DFT results

trigonal Rb$_{3}$Eu(PO$_{4}$)$_{2}$ [P$\bar{3}$m1, #164]
functional: r2SCAN meta-GGA
magnetic moment on the europium atom: 5.98 μ_B

β-sodium titanium pyrophosphate
functional: r²SCAN+U
magnetic moment on the titanium atom: 0.70 μ_B

monoclinic Cs$_{2}$NpO$_{2}$Cl$_{4}$ (dicesium neptunyl tetrachloride) [C2/m, #12]
functional: r²SCAN+U
magnetic moment on the neptunium atom: 0.82 μ_B
magnetic moment on the oxygen atom: -0.04 μ_B

monoclinic MgVAs$_{2}$O$_{7}$ [P2$_{1}$/c, #14]
functional: r²SCAN+U
magnetic moment on the vanadium atom: 0.72 μ_B

rhombohedral Mn$_{2}$InCr$_{3}$Se$_{8}$ [R$\bar{3}$m, #166]
functional: r2SCAN meta-GGA
magnetic moment on the manganese atom: 4.25 μ_B
magnetic moment on the indium atom: 0.06 μ_B
magnetic moment on the chromium atom: 3.05 μ_B

rhombohedral La$_{2}$Fe$_{2}$Co$_{15}$ [R$\bar{3}$m, #166]
functional: r2SCAN meta-GGA
magnetic moment on the lanthanum atom: -0.28 μ_B
magnetic moment on the iron atom: 2.94 μ_B

monoclinic CeCrOS$_{2}$ [C2/m, #12]
functional: r2SCAN meta-GGA
magnetic moment on the cerium atom: 0.86 μ_B

cubic V$_{3}$Fe$_{2}$N [P4$_{1}$32, #213]
functional: r2SCAN meta-GGA
magnetic moment on the iron atom: 2.52 μ_B

trigonal Ba$_{6}$NiPd [P$\bar{3}$1c, #163]
functional: r2SCAN meta-GGA
magnetic moment on the nickel atom: 0.22 μ_B

triclinic C$_{34}$H$_{24}$F$_{6}$MnN$_{4}$O$_{8}$ [P$\bar{1}$, #2]
functional: r²SCAN+rVV10
magnetic moment on the manganese atom: 4.16 μ_B

trigonal CsNpVBr$_{6}$ [P312, #149]
functional: r²SCAN+U
magnetic moment on the neptunium atom: 3.78 μ_B
magnetic moment on the vanadium atom: 2.61 μ_B

tetragonal SrNiRuP$_{2}$ [I$\bar{4}$m2, #119]
functional: r2SCAN meta-GGA
magnetic moment on the nickel atom: 0.28 μ_B
magnetic moment on the ruthenium atom: 0.19 μ_B

Li3Tl3VCl8 [R-3m]
functional: r²SCAN+U+rVV10
magnetic moment on the vanadium atom: 2.52 μ_B

orthorhombic Ni$_{3}$Pd$_{3}$Pt$_{2}$ [Immm, #71]
functional: r2SCAN meta-GGA
magnetic moment on the platinum atom: 0.31 μ_B

triclinic Fe(H$_{3}$PO$_{4}$)$_{2}$(H$_{2}$PO$_{4}$)$_{2}$ [P$\bar{1}$, #2]
functional: r²SCAN+U+rVV10
magnetic moment on the iron atom: 3.48 μ_B

orthorhombic CsCeFeSe$_{3}$ [Cmcm, #63]
functional: r²SCAN+rVV10
magnetic moment on the cerium atom: -0.84 μ_B
magnetic moment on the iron atom: 3.32 μ_B